{"formula": "fluorite-type CuAl2", "sg": "Fm-3m", "xc": "DFT (r2SCAN)", "elastic constant (C11) [GPa]": 178, "elastic constant (C12) [GPa]": 72.9, "elastic constant (C44) [GPa]": 69.7}